Simulation summary

| Formula | Symmetry | Method | Remark | Formation enthalpy [eV per atom] |
|---|---|---|---|---|
| Br₁₂Pb₃Rb₄Sn | I4/m, No. 87 | TM | doubtful: it includes the strain energy of another functional's geometry | -1.41 |
| ordered NaGaAs₀.₇₅P₀.₂₅ | P1, No. 1 | GGA-PBEsol | - | -0.38 |
| Ca2Pd3AgGa4 | P-4m2 | optB88-vdW | doubtful: it includes the strain energy of another functional's geometry | -0.62 |
| Pb3GeS2Se2 | Cmmm | LDA | doubtful: it includes the strain energy of another functional's geometry | -0.45 |